At the r2SCAN meta-GGA level, technetium incorporated on the hafnium sublattice in baddeleyite-type HfO2 (total spin moment of 2 μB in the -1 charge state and 1 μB in the -2 charge state) (remark: the host also self-traps holes; such values missed their lab check) shows an emission bandwidth at 0 K for hole capture by a center of charge -2 of 0.49 eV.